Compound & System & Method & Remark & Result \\
\hline
amorphous SiO$_2$ with 4.1 OH per 100 Å² of surface & reaction O-H* + SiH(NMe2)3 → O-SiH(NMe2)2* + HNMe2 (SiH(NMe2)3 = tris(dimethylamino)silane), 1.45 nm² cell, gas at 10 Pa & transition-state theory on optB88-vdW//r²SCAN+rVV10 & r2SCAN+rVV10 missed its lab check on sticking probabilities; one patch of a glass that a learned potential made; the slab has a lower form & base-10 logarithm of the per-site net rate in s⁻¹ at 150 °C, assuming no competing reactions 3.4; base-10 logarithm of the per-site net rate in s⁻¹ at 250 °C, assuming no competing reactions 3.1; base-10 logarithm of the per-site net rate in s⁻¹ at 350 °C, assuming no competing reactions 2.1; base-10 logarithm of the per-site net rate in s⁻¹ at 450 °C, assuming no competing reactions 1.3 \\
Si(110) covered by a monolayer of hydrogen (one atom bound to each uppermost Si) & reaction Si-H* + SnCl4 → Si-Cl* + SnHCl3, 1.25 nm² cell, gas at 10 Pa & transition-state theory on r²SCAN+rVV10 & this method missed its lab check on sticking probabilities & base-10 logarithm of the per-site net rate in s⁻¹ at 150 °C, assuming no competing reactions -12.7; base-10 logarithm of the per-site net rate in s⁻¹ at 250 °C, assuming no competing reactions -10.3; base-10 logarithm of the per-site net rate in s⁻¹ at 350 °C, assuming no competing reactions -8.6; base-10 logarithm of the per-site net rate in s⁻¹ at 450 °C, assuming no competing reactions -7.4 \\
hydroxylated ZrO$_2$($\bar{1}$11) in the monoclinic phase, with 4.5 bridging OH/nm² & reaction C6H11* + H2 → C6H12 + H* at a full inhibitor layer of 3-hexyne (bound by hexyne + H* → C6H11*; 3.0 per nm²), 1.33 nm² cell, gas at 10 Pa & transition-state theory on HSE06-D3(BJ)//r²SCAN+rVV10 & r2SCAN+rVV10 missed its lab check on layers' densities and losses; the adsorbed and transition states count from slightly different forms of the surface; the reference surface relaxed to a lower form; with estimated vibrations & base-10 logarithm of the per-site net rate in s⁻¹ at 150 °C, assuming no competing reactions -30.3; base-10 logarithm of the per-site net rate in s⁻¹ at 250 °C, assuming no competing reactions -24.2; base-10 logarithm of the per-site net rate in s⁻¹ at 350 °C, assuming no competing reactions -20.0; base-10 logarithm of the per-site net rate in s⁻¹ at 450 °C, assuming no competing reactions -16.9 \\
clean (110) surface of tungsten & reaction Hf(NMe2)4 → Hf(NMe2)3* + NMe2* (Hf(NMe2)4 = tetrakis(dimethylamido)hafnium) at a full inhibitor layer of ethanol (bound by EtOH → C2H5O* + ½ H2; 6.7 per nm²), 1.48 nm² cell, gas at 10 Pa & transition-state theory on optB88-vdW//r²SCAN+rVV10 & not checked against measurements; a higher saddle may lie on the way; a product has no bond to the surface, and might desorb; the inhibitors move aside, over an unknown barrier; the product can fall back, so it assumes a further step that takes 1 s; with estimated vibrations & base-10 logarithm of the per-site net rate in s⁻¹ at 150 °C, assuming no competing reactions -44.6; base-10 logarithm of the per-site net rate in s⁻¹ at 250 °C, assuming no competing reactions -38.1; base-10 logarithm of the per-site net rate in s⁻¹ at 350 °C, assuming no competing reactions -35.1 \\
amorphous HfO$_2$ with 6.7 OH per 100 Å² of surface & reaction [C4H9O3P]H* + HfCl4 → [C4H9O3P]HfCl3* + HCl at a full inhibitor layer of butylphosphonic acid (bound by BuPO3H2 + OH* → PC4H10O3* + H2O; 3.3 per nm²), less one molecule per cell,, 1.19 nm² cell, gas at 10 Pa & transition-state theory on ωB97M-V//r²SCAN+rVV10 & not checked against measurements; one patch of a glass that a learned potential made; the reference layer relaxed to a lower form; with estimated vibrations & base-10 logarithm of the per-site net rate in s⁻¹ at 150 °C, assuming no competing reactions 1.5; base-10 logarithm of the per-site net rate in s⁻¹ at 250 °C, assuming no competing reactions 3.5; base-10 logarithm of the per-site net rate in s⁻¹ at 350 °C, assuming no competing reactions 4.0 \\
clean (110) surface of molybdenum & reaction MoOF4 → MoOF3* + F* at a full inhibitor layer of aniline (bound by aniline → C6H6N* + ½ H2; 2.6 per nm²), 1.54 nm² cell, gas at 10 Pa & transition-state theory on optB88-vdW//r²SCAN+rVV10 & not checked against measurements; each molecule is taken to wait as the bound ion; its electronic state is in doubt; the adsorbed precursor is ionized, so this holds only at about one per cell; the inhibitors move aside, over an unknown barrier; the product can fall back, so it assumes a further step that takes 1 s; the top may be a constrained point on the way into the layer; with estimated vibrations & base-10 logarithm of the per-site net rate in s⁻¹ at 250 °C, assuming no competing reactions -2.6; base-10 logarithm of the per-site net rate in s⁻¹ at 400 °C, assuming no competing reactions -2.8; base-10 logarithm of the per-site net rate in s⁻¹ at 550 °C, assuming no competing reactions -4.5 \\
NH$_2$/NH-terminated amorphous Si$_3$N$_4$ (4.3 NH$_2$/nm², 4.3 NH/nm²) & reaction Ru(tmm)(CO)3 → Ru(tmm)(CO)2* + CO (Ru(tmm)(CO)3 = tricarbonyl(trimethylenemethane)ruthenium) at a full inhibitor layer of methanesulfonic acid (bound by MeSO3H + NH2* → CH3SO3* + NH3; 3.4 per nm²), less one molecule per cell,, 1.16 nm² cell, gas at 10 Pa & transition-state theory on optB88-vdW//r²SCAN+rVV10 & not checked against measurements; an unconfirmed saddle; its edge-sharing tetrahedra may be unusually reactive; one patch of a glass that a learned potential made; the slab has a lower form; with estimated vibrations & base-10 logarithm of the per-site net rate in s⁻¹ at 150 °C, assuming no competing reactions -13.2; base-10 logarithm of the per-site net rate in s⁻¹ at 250 °C, assuming no competing reactions -10.7; base-10 logarithm of the per-site net rate in s⁻¹ at 350 °C, assuming no competing reactions -9.0 \\
clean (0001) surface of ruthenium & reaction Ru(EtCp)2 → C14H17Ru* + H* (by C-H scission; Ru(EtCp)2 = bis(ethylcyclopentadienyl)ruthenium) at a full inhibitor layer of trimethylamine (bound by NMe3 → C3H8N* + ½ H2; 3.2 per nm²), 1.57 nm² cell, gas at 10 Pa & transition-state theory on r²SCAN+rVV10 & not checked against measurements; an unconfirmed saddle; assumes that the H is carried off; with estimated vibrations & base-10 logarithm of the per-site net rate in s⁻¹ at 150 °C, assuming no competing reactions -3.7; base-10 logarithm of the per-site net rate in s⁻¹ at 250 °C, assuming no competing reactions -3.3; base-10 logarithm of the per-site net rate in s⁻¹ at 350 °C, assuming no competing reactions -3.0 \\
pristine C54-TiSi$_2$(001) & reaction HfI4 → HfI3* + I*, 1.57 nm² cell, gas at 10 Pa & transition-state theory on optB88-vdW//r²SCAN+rVV10 & r2SCAN+rVV10 missed its lab check on sticking probabilities; other bonds change too; the product can fall back, so it assumes a further step that takes 1 s; the saddle may be that of another motion; the slab has a lower form & base-10 logarithm of the per-site net rate in s⁻¹ at 150 °C, assuming no competing reactions -1.8; base-10 logarithm of the per-site net rate in s⁻¹ at 250 °C, assuming no competing reactions -1.3; base-10 logarithm of the per-site net rate in s⁻¹ at 350 °C, assuming no competing reactions -1.0; base-10 logarithm of the per-site net rate in s⁻¹ at 450 °C, assuming no competing reactions -0.8 \\
amorphous Al$_2$O$_3$ with 7.2 OH per 100 Å² of surface & reaction O-H* + MoCp2H2 → O-MoH2(C5H5)* + CpH (MoCp2H2 = bis(cyclopentadienyl)dihydridomolybdenum), 1.11 nm² cell, gas at 10 Pa & transition-state theory on HSE06-D3(BJ)//r²SCAN+rVV10 & r2SCAN+rVV10 missed its lab check on sticking probabilities; one patch of a glass that a learned potential made; the slab has a lower form & base-10 logarithm of the per-site net rate in s⁻¹ at 150 °C, assuming no competing reactions -8.5; base-10 logarithm of the per-site net rate in s⁻¹ at 250 °C, assuming no competing reactions -6.7; base-10 logarithm of the per-site net rate in s⁻¹ at 350 °C, assuming no competing reactions -5.7; base-10 logarithm of the per-site net rate in s⁻¹ at 450 °C, assuming no competing reactions -5.0 \\
clean (0001) surface of cobalt & reaction Hf(NMe2)4 → C8H23HfN4* + H* (by C-H scission; Hf(NMe2)4 = tetrakis(dimethylamido)hafnium) at a full inhibitor layer of acetylacetone (enol) (bound by Hacac → C5H7O2* + ½ H2; 2.7 per nm²), less one molecule per cell,, 1.47 nm² cell, gas at 10 Pa & transition-state theory on optB88-vdW//r²SCAN+rVV10 & not checked against measurements; assumes that the H is carried off; with estimated vibrations & base-10 logarithm of the per-site net rate in s⁻¹ at 150 °C, assuming no competing reactions -0.7; base-10 logarithm of the per-site net rate in s⁻¹ at 250 °C, assuming no competing reactions -1.6; base-10 logarithm of the per-site net rate in s⁻¹ at 350 °C, assuming no competing reactions -2.2 \\
amorphous Ta$_2$O$_5$ with 4.7 OH per 100 Å² of surface & reaction O-H* + MoO2Cl2 → O-MoOCl2(OH)* at a full inhibitor layer of butylphosphonic acid (bound by BuPO3H2 + OH* → PC4H10O3* + H2O; 4.7 per nm²), less one molecule per cell,, 1.27 nm² cell, gas at 10 Pa & transition-state theory on ωB97M-V//r²SCAN+rVV10 & not checked against measurements; a surface atom is drawn up, over an unknown barrier; an unconfirmed saddle; one patch of a glass that a learned potential made; the product can fall back, so it assumes a further step that takes 1 s; the reference layer relaxed to a lower form; the slab has a lower form; with estimated vibrations & base-10 logarithm of the per-site net rate in s⁻¹ at 250 °C, assuming no competing reactions -15.7; base-10 logarithm of the per-site net rate in s⁻¹ at 400 °C, assuming no competing reactions -15.3; base-10 logarithm of the per-site net rate in s⁻¹ at 550 °C, assuming no competing reactions -15.0 \\
clean TiN(100) & reaction Ru(PhEt)(Et-chd) → Ru(PhEt)* + Et-chd* (Ru(PhEt)(Et-chd) = (1-ethyl-1,4-cyclohexadiene)(ethylbenzene)ruthenium) at a full inhibitor layer of butanethiol (bound by BuSH → C4H9S* + ½ H2; 5.6 per nm²), less one molecule per cell,, 1.78 nm² cell, gas at 10 Pa & transition-state theory on optB88-vdW//r²SCAN+rVV10 & not checked against measurements; a structure isn't fully relaxed; from a constrained structure, not a true saddle; the final products' energy is unknown; the reference layer relaxed to a lower form; with estimated vibrations & base-10 logarithm of the per-site net rate in s⁻¹ at 150 °C, assuming no competing reactions -48.2; base-10 logarithm of the per-site net rate in s⁻¹ at 250 °C, assuming no competing reactions -39.2; base-10 logarithm of the per-site net rate in s⁻¹ at 350 °C, assuming no competing reactions -33.1 \\
amorphous TiO$_2$ with 4.1 OH per 100 Å² of surface & reaction [C6H5N]H* + Hf(NMe2)4 → [C6H5N]Hf(NMe2)3* + HNMe2 (Hf(NMe2)4 = tetrakis(dimethylamido)hafnium) at a full inhibitor layer of aniline (bound by aniline + OH* → C6H6N* + H2O; 2.7 per nm²), 1.46 nm² cell, gas at 10 Pa & transition-state theory on rev-vdW-DF2//r²SCAN+rVV10 & not checked against measurements; one patch of a glass that a learned potential made; with estimated vibrations & base-10 logarithm of the per-site net rate in s⁻¹ at 150 °C, assuming no competing reactions -6.3; base-10 logarithm of the per-site net rate in s⁻¹ at 250 °C, assuming no competing reactions -4.5; base-10 logarithm of the per-site net rate in s⁻¹ at 350 °C, assuming no competing reactions -4.9 \\
clean (111) surface of platinum & reaction Mo(NMe2)4 → C8H23MoN4* + H* (by C-H scission; Mo(NMe2)4 = tetrakis(dimethylamido)molybdenum), 1.07 nm² cell, gas at 10 Pa & transition-state theory on rev-vdW-DF2//r²SCAN+rVV10 & this method missed its lab check on sticking probabilities; assumes that the H is carried off; its electronic state is in doubt; with estimated vibrations & base-10 logarithm of the per-site net rate in s⁻¹ at 150 °C, assuming no competing reactions 4.2; base-10 logarithm of the per-site net rate in s⁻¹ at 250 °C, assuming no competing reactions 4.1; base-10 logarithm of the per-site net rate in s⁻¹ at 350 °C, assuming no competing reactions 4.1; base-10 logarithm of the per-site net rate in s⁻¹ at 450 °C, assuming no competing reactions 4.1 \\
clean (111) surface of copper & reaction HfCp(NMe2)3 → C11H22HfN3* + H* (by C-H scission; HfCp(NMe2)3 = (cyclopentadienyl)tris(dimethylamido)hafnium) at a full inhibitor layer of butylphosphonic acid (bound by BuPO3H2 → PC4H10O3* + ½ H2; 5.4 per nm²), less one molecule per cell,, 1.48 nm² cell, gas at 10 Pa & transition-state theory on optB88-vdW//r²SCAN+rVV10 & not checked against measurements; a surface atom is drawn up, over an unknown barrier; from a constrained structure, not a true saddle; the final products' energy is unknown; the inhibitors move aside, over an unknown barrier; the reference layer relaxed to a lower form; with estimated vibrations & base-10 logarithm of the per-site net rate in s⁻¹ at 150 °C, assuming no competing reactions -24.5; base-10 logarithm of the per-site net rate in s⁻¹ at 250 °C, assuming no competing reactions -20.4; base-10 logarithm of the per-site net rate in s⁻¹ at 350 °C, assuming no competing reactions -17.5 \\